crystal & space group & functional & formation energy [eV/atom] \\
\hline
Mg$_7$ReO$_6$(O$_2$)$_5$ & No. 1 & PBE0 & -1.6 \\
Cu$_2$CdSiSe$_3$S & No. 31 & r2SCAN meta-GGA & -0.5 \\
strontium zinc indium oxide (Sr$_{15}$ZnIn$_{16}$O$_{40}$) & No. 1 & r²SCANh & -2.3 \\
scandium titanium oxide (ScTiO) & No. 129 & r²SCAN+rVV10 & -2.2 \\
gold scandium oxide (AuScO$_2$) & No. 194 & r2SCAN meta-GGA & -2.4 \\
titanium nickel carbide (Ti$_6$NiC$_4$) & No. 12 & r2SCAN meta-GGA & -0.7 \\
RbAgZrS3 & Cmcm & r2SCAN meta-GGA & -1.3 \\
CdIn$_4$P$_4$Se & No. 160 & r²SCAN+rVV10 & -0.4 \\
yttrium boride (YB) & No. 166 & r²SCAN+rVV10 & -0.4 \\
YZr$_5$ intermetallic & No. 189 & r2SCAN meta-GGA & 0.0 \\
MnGa$_4$ intermetallic & No. 229 & r2SCAN meta-GGA & -0.1 \\
Bi$_7$TaSi$_8$O$_{28}$ & No. 1 & r2SCAN meta-GGA & -2.3 \\